DFT results

hybrid DFT (HSE06) predicts that layered hexagonal MgMoN₂ (remark: doubtful: the step to a band edge, which was taken from another method's bands, may not hold here) has a calculated widest band gap in the vicinity of the Fermi level of 1.292 eV and a calculated energy of the lowest unoccupied state relative to the highest occupied state of 1.292 eV. hybrid DFT (HSE06) predicts that Mg₇InSn₂ (I4/mmm) has a density of states N(E) averaged over approximately EF ± 0.2 eV of 0.177 states/eV per atom.